DFT results

Task: estimate the r²SCAN result for the (110) surface of tetragonal AgAl3 (space group P4/nmm, #129) (10.2 Å film).
Answer: vacuum work function 4.46 eV

Task: estimate the GGA-PBEsol result for a substitutional Zn impurity at the Co site (Zn_Co) (next to 8 Co and 4 Rh) in tetragonal Rh4Co5 (space group I4/mmm, #139) (1 in 15).
Answer: substitutional energy -0.31 eV

Q: What does HSEsol give for trigonal Zr7TaC4 (space group P3m1, #156)?
A: The calculated band gap is 0.00 eV.

Task: estimate the r²SCAN result for a neutral Y vacancy in YZnSbO (space group P4/nmm) (32-atom cell, from the pure elements).
Answer: formation enthalpy 5.17 eV